First-principles data

Formula, Case, Theory, Remark, Result
HI* → H* + I* on CO-precovered Ir(111) (7.8 CO/nm²), periodic surface cell of 1.03 square nanometres, rev-vdW-DF2, "this method missed its lab check on clean surfaces' barriers; the layer rearranges into a higher form than its reference, and a lower one may exist; the saddle is mainly another motion than the bond's breaking", "E_a,rev (from separately adsorbed products) 1.68 eV"
reaction Si3H8* → SiH3SiH2* + SiH3* on Co/Si-terminated CoSi(100) precovered with 3.4 CH2CHCH2 per nm², periodic surface cell of 1.17 square nanometres, r²SCAN+rVV10//rev-vdW-DF2, "the same calculation in rev-vdW-DF2 missed its lab check on clean surfaces' barriers; the layer rearranges into a higher form than its reference, and a lower one may exist; the barrier may be far too high, as the path may not begin at the reactant's lowest pose; a lower path, on which other bonds change too, may exist; the slab's lower magnetic state isn't used", "E_a,rev (from separately adsorbed products) 3.35 eV"
reaction H2O2* → 2 OH* on Rh(111) precovered with 1.3 hfac per nm², "1.57 nm² cell, hfac: hexafluoroacetylacetonate", optB88-vdW//rev-vdW-DF2, the same calculation in rev-vdW-DF2 missed its lab check on clean surfaces' barriers; the saddle is mainly another motion than the bond's breaking, "E_a,rev (from separately adsorbed products) 2.79 eV"
reaction SiH2I2* → SiH2I* + I* on Si-terminated IrSi(011) (axes b < a < c) precovered with 4.4 PF3 per nm², periodic surface cell of 1.57 square nanometres, rev-vdW-DF2, this method missed its lab check on clean surfaces' barriers; an adsorbed state may be short-lived, "E_a,rev (from separately adsorbed products) 1.46 eV"
"Si3H8* → SiH3SiHSiH3* + H* on Cl-precovered, Si-terminated NbSi2(10-12) (9.1 Cl/nm²)", periodic surface cell of 1.53 square nanometres, rev-vdW-DF2, "this method missed its lab check on clean surfaces' barriers; the surface itself rearranges; the layer rearranges into a lower form than its reference; the layer rearranges into a higher form than its reference, and a lower one may exist; the layer has a lower arrangement that the search missed; the barrier may be too high, as the path starts above the reactants' lowest state; the search may have missed a lower arrangement of the layer; may include a further rebuilding of the surface", "E_a,rev (from separately adsorbed products) 1.97 eV"
the reaction H2* → 2 H* on Ru(0001) precovered with 2.5 (MeCp) per nm², 1.59 nm² cell, r²SCAN+rVV10//rev-vdW-DF2, the same calculation in rev-vdW-DF2 missed its lab check on clean surfaces' barriers, "E_a,rev (from separately adsorbed products) 0.87 eV; E_TS relative to the gas-phase reactant -0.53 eV"
decomposition of AlH(CH3)2* to AlH(CH3)* + CH3* on Cp-covered Al/Ni-terminated NiAl(110) at 3.7 Cp/nm², periodic surface cell of 1.64 square nanometres, RPBE//rev-vdW-DF2, "the barrier may be far too high, as the path may not begin at the reactant's lowest pose", "E_a,rev (from separately adsorbed products) 0.48 eV"
"CH3C(C)O* dissociation to CH3CC* + O* on the Si-terminated (011) surface of MnP-type RhSi, axes ordered b < a < c, with a precoverage of 15.2 Si per nm²", periodic surface cell of 1.58 square nanometres, rev-vdW-DF2, "this method missed its lab check on clean surfaces' barriers; the barrier may be too high, as the path starts above the reactants' lowest state; the surface itself rearranges", "E_a,rev (from separately adsorbed products) 1.90 eV"